Mn at the Σ9 (114)[1-10] symmetric tilt grain boundary in fcc Cu, substituting for Cu, 3.69 solute atoms per nm² | r²SCAN (remark: a lower structure may exist) | minimum Mn-Mn distance: 2.53 angstrom | minimum Mn-Cu distance: 2.64 angstrom | Bader charge of the Mn solute: 0.57 e | expansion normal to the boundary relative to the clean boundary: 0.09 angstrom | magnetic moment of the Mn impurity: 3.93 μB